First-principles data

Formula	Symmetry	System	Functional	Remark	Calculated bandgap [eV]	experimental value
ScCrW4	No. 8	external pressure of 6 GPa	HSE12	-	0.0	-
Ca2LaInS4	Imma	Imma order with 62% unlike pairs	HSE	-	0.5	-
InAl2P2As	Imm2	-	HSE	-	2.0	-
rock-salt CdS	-	(111)-plane biaxial strain: +3.6%, cell clamped out of plane	HSE	-	1.1	unstrained CdS (P63mc): band gap 2.42 eV (bulk)
Sc2Se3	Immm	on the lattice of Ag2Se3	HSE	-	0.0	unstrained Sc2Se3 (Fddd): band gap 2.13 eV
LiSmPd2P2	No. 164	+2.4% uniaxial deformation along [1-100]	BEEF-vdW	-	0.0	-
alpha-cristobalite SiO2	-	-	WC	-	5.6	SiO2 (amorphous, fused silica): band gap 8.7 eV
HfTi2S6	P-31m	-	evGW0@r2SCAN	-	1.3	-
WMoRuNi	Pmm2	+0.8% uniaxial strain along [010]	AM05	-	0.0	-
Ni5Al6	No. 71	+1% (001) biaxial strain	GGA-PBEsol	-	0.0	-
W2Co3PtNi2	No. 25	-0.75% uniaxial deformation along [001]	N12	-	0.0	-
BiTl2FeO6	R3	-	GGA-PBEsol	not the ground state; doubtful: two programs disagree under PBEsol	0.0	-
thiourea (CH4N2S)	No. 62	-	OFR2	-	3.5	-
Sc5Co4In	No. 123	-	HSE03	-	0.0	-
C17H22B10	P-1	at 6 GPa	LDA	-	1.5	-
Sn3S4Te2	No. 156	-	v2-sregTM	-	0.0	-